First-principles data

At the DFT-PBEsol level, B₃As₂Sb in Imm2, orthorhombic (+1.2% biaxial strain in the (010) plane) shows a theoretical energy gap of 0.8 eV.